1. tetragonal InTe: r2SCAN+rVV10 net magnetization 0.00 μB/atom
2. Sr2BiTaO6 in P21/c, No. 14: hybrid DFT (HSE06) calculated smallest direct gap 3.61 eV, calculated energy gap including spin-orbit interaction 2.84 eV, theoretical density 7.50 g/cm³, signed distance to the hull of all other phases (positive above) 40 meV atom⁻¹
3. pyrochlore Y2Pt2O7: DD-r2SCANH with spin-orbit coupling difference between the lowest direct and fundamental band gaps (E_dir − Eg) in DD-r2SCANH 0.23 eV
4. BaSrNi4P4 in P4/mmm: r2SCAN, for the best-conducting or the mean polarisation (remark: above a zero of ε1 at 1.96 eV that is too damped to count) first plasmon energy Ep (best-conducting or mean polarisation) 13.39 eV